DFT results

Be₂Ir₄GaAl (space group R3̄m) by PET-OMat-S (machine-learned potential) → bulk modulus K 236 GPa
CuGaSi (space group F4̄3m) by PET-OMat-S (machine-learned potential) → bulk modulus K 84 GPa